First-principles data

At the HISS level, a Ru dopant on a Hf site in monoclinic hafnium oxide in P2_1/c (net spin 1 μB at charge -1 and 0 μB at charge -2) (remark: the host also self-traps holes; such values missed their lab check) shows a vertical transition energy for radiative hole capture, initial charge state -2 of 3.71 eV and a Franck-Condon photoionization energy for hole release from charge -1 of 5.69 eV.
At the PBE0-D3(BJ)//ωB97X-D3(BJ) level, the gas-phase dissociative ionization e⁻ + C(OH) → C + OH⁺ + 2 e⁻ (remark: not checked against measurements) shows a 0 K thermochemical limit for the reaction of 18.59 eV.
At the r²SCAN+rVV10//rev-vdW-DF2 level, Al(CH3CH(CH2)CH3)3F adsorbed on Al/Rh-terminated RhAl(110) (remark: the same calculation in rev-vdW-DF2 missed its lab check) shows an E_form using solid Al and CH4, HF and H2 gases as references of 5.19 eV.
At the r²SCAN + transition-state theory level, H_i in a-InGaZnO4 (quench rate 3 K/ps) (168-atom sample no. 6) (remark: a learned potential made the glass; not checked against measurements) shows a proton-to-deuteron diffusion coefficient ratio at 100 °C of 2.6, a proton-to-deuteron diffusion coefficient ratio at 200 °C of 2.0, a proton-to-deuteron diffusion coefficient ratio at 300 °C of 1.7 and a proton-to-deuteron diffusion coefficient ratio at 400 °C of 1.6.
At the r²SCAN+rVV10 level, the reaction MoOF4 → MoOF3* + F* at a full inhibitor layer of bis(dimethylamino)dimethylsilane (bound by SiMe2(NMe2)2 → SiC6H17N2* + ½ H2; 2.0 per nm²), less one molecule per cell, on clean Mo(110) surface (1.54 nm² cell) (remark: not checked against measurements) shows an apparent barrier (transition state vs. separated reactants) of -4.38 eV, an activation barrier from the adsorbed state of 0.16 eV and a reaction energy from the separated reactants to the adsorbed products of -4.71 eV.
According to PBEsol ΔSCF on r²SCAN geometries, the In–Nb complex (In_Sn–Nb_Sn) in rutile tin dioxide in P4_2/mnm (charge 0, atom: Nb with 6 O at 1.91 to 2.05 Å, part of the defect) (remark: such values missed their lab check, which had only other elements; less sure, as charge may have moved towards the hole) has a Nb 3d XPS chemical shift vs. Nb on the Sn site (q = +1) of -0.56 eV.
At the ωB97M-V//ωB97X-D3(BJ) level, the dissociative attachment of a free electron to RhI4 (gas phase, products RhI3⁻ and I) (remark: not checked against measurements; unsure, as CCSD(T) disagrees; a ground state's spin is unsure) shows a 0 K thermochemical limit for the reaction of -2.85 eV.
At the PBE0-D3(BJ)//ωB97X-D3(BJ) level, InF⁺ formation from gas-phase InOF (e⁻ + InOF → InF⁺ + O + 2e⁻) (remark: not checked against measurements) shows a 0 K thermochemical limit for the reaction of 11.80 eV.
At the B2GP-PLYP-D3(BJ)//ωB97X-D3(BJ) level, the gas-phase dissociative electron attachment e⁻ + BCl2(NHMe) → BCl2⁻ + NHMe (remark: not checked against measurements) shows a 0 K thermochemical limit for the reaction of 4.34 eV.
According to LAK on r²SCAN geometries, Ge-doped InAs (F-43m, 2.8×10²⁰ cm⁻³, 1.56% of In sites substituted) (periodic array of neutral dopants, at the undoped r2SCAN+rVV10 lattice, no spin-orbit coupling) (remark: not checked against measurements) has a rigid-band Fermi level above the CBM of the pristine host at the same electron density of 1.073 eV and a rigid-band density of states at the Fermi level of the undoped host at the same electron concentration of 1.8e+21 per eV per cm³.
According to RPBE//rev-vdW-DF2, the reaction CH2CH2CHC* → CHCH2CHC* + H* on Ru(0001) has an energy barrier for the surface reaction from the adsorbed initial state of 0.43 eV.
At the r²SCAN+rVV10//rev-vdW-DF2 level, NH adsorbed on Co/Si-terminated CoSi(100) (1.17 nm² cell) (remark: not checked against measurements; the surface itself rearranges; at best metastable in rev-vdW-DF2; the slab's lower magnetic state isn't used) shows an E_f per adsorbate at 15.4 nm⁻² (average, referenced to NH3(g) and H2(g)) of 0.43 eV and an E_f per adsorbate at 17.1 nm⁻² (average, referenced to NH3(g) and H2(g)) of 0.48 eV.
According to r²SCAN, cobalt disilicide (CoSi2) in Fm-3m (fluorite-type structure, in tension along [100], other stresses relaxed) has a Young's modulus E in the linear elastic regime of 143 GPa.
According to r²SCAN+rVV10 on rescaled r²SCAN geometries, the bound S–vacancy pair, with the vacancy on the Al site, in cobalt aluminide (CoAl) in Pm-3m (remark: not checked against measurements; run without spin, though r2SCAN would give the crystal moments; the small cell strains the interstitial, raising its energy) has a common logarithm of the vacancy content per matrix atom that puts half of the S in S–vacancy complexes at 100 °C of -82.4, a common logarithm of the vacancy content per matrix atom that puts half of the S in S–vacancy complexes at 400 °C of -45.8 and a common logarithm of the vacancy content per matrix atom that puts half of the S in S–vacancy complexes at 800 °C of -28.8.
At the r²SCAN-D4//ωB97X-D3(BJ) level, the conversion of WO2Cl2 and SiH3N(CH3)2 into WO2(N(CH3)2)Cl and SiH3Cl by ligand exchange in the vapor phase (remark: not checked against measurements) shows an activation enthalpy at 298 K relative to the separated reactants on the singlet surface of 10.5 kJ/mol.
According to r²SCAN+rVV10, a single Cu adatom on Cu(100) with Pb in a quarter of its top layer (remark: this method missed its lab check on metal adatoms; the added element's arrangement is assumed; one such structure, met by chance) has an adsorption energy vs. the gas-phase atom in the incorporated or restructured geometry of -3.819 eV.
At the rev-vdW-DF2 level, the reaction MoO(NH2)Cl4* → MoOCl4* + NH2* on Mo/N-terminated β-Mo2N(001) (remark: this method puts whole depositions too far uphill) shows a ΔE_rxn (species adsorbed separately) of -1.82 eV.
At the HSE level, the As–vacancy complex (As_N–V_Ga) in gallium nitride (GaN) (net spin 1 μB at charge -2 and 0 μB at charge -3) shows a (2-/3-) thermodynamic transition level above the valence band edge of 3.00 eV and a (2-/3-) thermodynamic transition level below the conduction band edge of 0.21 eV.
According to r²SCAN+rVV10, Ca and Si co-doped wurtzite AlN (16.7% and 16.7% of cation sites, respectively) (stress-free, one quasi-random Al32Ca8Si8N48 cell, uniform polarization reversal through the layered hexagonal structure) has a volume per cation at the transition state of 21.06 Å³, a c/a ratio at the transition state of 1.276 and a calculated electronic band gap (at the transition state) of 2.6 eV.
At the RPBE ΔSCF on r²SCAN+rVV10 geometries level, a surface Al atom (bonded to 6 Ni and 4 Al; level with the surface's top heavy atom; one of 8 alike) of pristine NiAl(110) (remark: its lab check passed, but had no case like this; its calibration, in a metal, may not carry over) shows an Al 2p3/2 binding energy (referenced to the Fermi level, calibrated to one measured line) of 72.33 eV.
At the PBE0-D3(BJ)/SMD//B3LYP-D4 level, the aqueous cleavage of the Si-O bond of Si(OH)3-OSi(OH)3 (a cluster model of SiO2) by water (helped by NH4⁺) (3 further explicit waters, etchant at 1 mol/L, associative path) (remark: this method missed its lab check) shows a Gibbs free energy of the product complex relative to the separated reactants at 25 °C of 18.6 kJ/mol.
At the ωB97M-V/C-PCM//B3LYP-D4 level, the P-O bond-breaking step in PSG wet etching by aqueous OH⁻ (cluster model PO(OH)2-OPO(OH)2) (3 further explicit waters, etchant at 1 mol/L, dissociative path) (remark: this method missed its lab check; no saddle was found, so a constrained structure stands in for it; in ωB97M-V/SMD it lies below a neighboring minimum, so is no barrier from that side) shows a Gibbs energy of the first transition state relative to the separated reactants (P-O breaks and 3 H transfers, 25 °C) of -11.2 kJ/mol and a free energy of the second transition state (formation of the P–O bond) relative to the isolated reactants at 25 °C of -9.1 kJ/mol.
According to PBE0-D3(BJ), gaseous Ti(MeCp)(OtBu)3 has a minimum Ti-C distance from the central atom to a ligand of 2.382 Å, a max. Ti-C bond length (central atom to ligand) of 2.452 Å, a minimum Ti-O distance from the central atom to a ligand of 1.795 Å, a max. Ti-O bond length (central atom to ligand) of 1.822 Å, an intrinsic atomic orbital partial charge on the central titanium of 1.42 e and an atoms-in-molecules (AIM) charge of the central Ti atom of 2.20 e.
According to LAK on r²SCAN geometries, an O atom (bonded to 1 In and 2 Ga; to 1 In, 2 Ga and 1 Zn without the defect; 3.76 Å from the defect) at interstitial H (charge +1; as a hydroxyl; nearest metals Zn at 2.6 Å, In at 2.6 Å, In at 2.8 Å, Zn at 2.8 Å and Ga at 3.0 Å) in amorphous In-Ga-Zn oxide (In:Ga:Zn = 1:1:2) (remark: such values missed their lab check; a learned potential made the glass) has a ¹⁷O NMR quadrupolar coupling parameter C_Q of 4.62 MHz.
At the RPBE on rescaled r²SCAN geometries level, cleavage fracture on a (111) plane decorated with Ag_Al substitutional defects in aluminum (Al) in Fm-3m (3.63 Ag per nm² or 1 per 4 primitive cells of the plane, neutral cell, cut between atomic planes 2.30 Å apart) (remark: the same calculation in r2SCAN missed its lab check) shows an E_seg per Ag atom (bulk → relaxed cleavage surface, negative values weaken cohesion) of -0.32 eV and a relative change in relaxed cleavage energy compared with the pristine crystal of -12.0 %.
According to HSE06 on r²SCAN+rVV10 geometries, polar orthorhombic Hf0.75Zr0.25O2 (S.G. 29, Pca21), 1.56% O site vacancies, uncompensated (stress-free, one quasi-random Hf24Zr8O63 cell, uniform polarization reversal through the tetragonal structure) has a calculated electronic band gap (at the transition state) of 2.4 eV.
According to LC-ωPBE-D3(BJ)/SMD//B3LYP-D4, the oxidation of the Si–H bond in the silicon cluster model SiH(SiH3)2–H by HO2⁻ in aqueous solution (1 further explicit water, etchant at 1 mol/L, multistep oxidation) (remark: this method missed its lab check; with so few waters the separated reactants lie too high, so the etchant seems too reactive) has an activation free energy at 25 °C (largest rise from the reactants or any earlier minimum) of 95.2 kJ/mol and a log10 of the Eyring rate constant per bond (s⁻¹) at 25 °C and 1 M etchant of -3.9.
At the r²SCAN level, AlY2Ge3 in Pnma (axes b < a < c) shows a cell parameter a of 6.803 Å, a b-axis lattice constant of 4.208 Å and a unit cell dimension c of 17.702 Å.
At the RPBE level, the Zr vacancy on Al/Zr-terminated CrB-type ZrAl(111) (ideal cut, lowest-energy termination) (remark: the same calculation in r2SCAN missed its lab check on pure metals' adatoms; its lowest form is Al vacancy plus Al on Zr's site; a lower path may exist; uses lower magnetic states in which it wasn't relaxed) shows a migration energy perpendicular to [10-1] of 1.86 eV, a diffusion activation energy normal to [10-1], including the defect formation energy, for the stoichiometric crystal at 300 °C of 2.63 eV and a migration energy perpendicular to [10-1] referenced to the lowest metastable state on the path of 1.60 eV.
At the DFT-LDA level, Ruddlesden-Popper Sr2TiO4 in which La occupies 1 of the Sr sites and Al occupies 1 of the Ti sites in each 4-formula-unit cell (lowest arrangement found, stress-free, space group Pmm2, the ideal Ruddlesden-Popper cell's axes a ≤ b) (remark: not checked against measurements) shows an a-axis lattice constant of 3.803 Å, a b lattice parameter of 3.803 Å, a cell length c of 12.375 Å, a V/Z of 89.47 Å³, a mean interoctahedral B–X–B bond angle of 177.0 degrees and a largest departure of a unit-cell angle from 90° of 0.1 degrees.
According to r²SCAN+rVV10, a C atom (in CO; bonded to O, and to N and Si of the surface) of reacted CO (inserted into a surface Si-N bond) on NH2/NH-terminated a-Si3N4 (4.3 NH2 nm⁻², 4.3 NH nm⁻²) (coverage 0.86 per nm²) (remark: one small patch, and a learned potential made the glass; the surface is metastable, as it has a lower form; other products may be lower) has a d(C–O) of 1.23 Å, a bond length between adsorbate C and surface N of 1.37 Å, a bond length between adsorbate C and surface Si of 1.91 Å and a height z (z = 0 at the top heavy atom of the adsorbate-free surface) of -0.5 Å.
At the PBE0-D3(BJ)//ωB97X-D3(BJ) level, the gas-phase reaction Hf(CH3O)3Cp + C6H5OH → Hf(OC6H5)(CH3O)3 + CpH (second reactant: a molecular model of a phenolic hydroxyl; surface modeled: an oxidised carbon mask, or a resist) (remark: not checked against measurements; part of the path wasn't followed, so the barrier may be higher) shows an activation enthalpy at 298 K relative to the separated reactants on the singlet surface of 45.1 kJ/mol.